First-principles data

Zr3Pt6Fe2Co (C2/m) was studied in DFT-LDA (remark: doubtful: it includes the strain energy of another functional's geometry), where its ΔH_f equals -0.77 eV per atom.
CaZrPt2 (P4/mmm) was studied in optB88-vdW, where its ΔH_f equals -1.06 eV per atom.
Within HSE06 hybrid DFT, PdGe (R-3m) (remark: doubtful: it includes the strain energy of another functional's geometry) is found to have a ΔH_f of -0.33 eV per atom.
Cd3Hg3Se2Te4 (Cm) was studied in r2SCAN meta-GGA, where its ΔH_f equals -0.42 eV per atom.
Within DFT-LDA, NiAu2In (P4/mmm) (remark: doubtful: it includes the strain energy of another functional's geometry) is found to have a ΔH_f of -0.09 eV per atom.
Within PET-OMat-S (machine-learned potential), RhCo3Zn4 (P4/mmm) is found to have a ΔH_f of -0.06 eV per atom.
Within r2SCAN meta-GGA, ordered HgSe0.75Te0.25 (P3m1) is found to have a ΔH_f of -0.22 eV per atom.
CrFeCoGe (F-43m) was studied in DFT (PBEsol) (remark: doubtful), where its ΔH_f equals -0.06 eV per atom.
Within mBEEF, BaCdPb (P63/mmc) is found to have a ΔH_f of -0.63 eV per atom.
Within HSE06 hybrid DFT, V2GaC (R3m) is found to have a ΔH_f of -0.63 eV per atom.
ordered Zn0.25Cd0.75O (Pm-3m) was studied in r2SCAN meta-GGA, where its ΔH_f equals -1.25 eV per atom.
NbMo2CN2 (Amm2) was studied in SevenNet-0 (machine-learned potential), where its ΔH_f equals -0.46 eV per atom.